Calculated properties

Calculations on the (110) surface of Cs2MoTlF6 (Fm-3m) (13.5 Å film) with HSE06@PBE yield an ionisation energy of 4.2 eV.

Calculations on the (100) surface of GaAlO3 (Pmn21) (9.2 Å film) with HSEsol (remark: doubtful: the cells may differ in a second way, such as a distortion that only some of them made, so their differences needn't come from the stated change) yield a conduction band minimum below the vacuum level of 3.9 eV.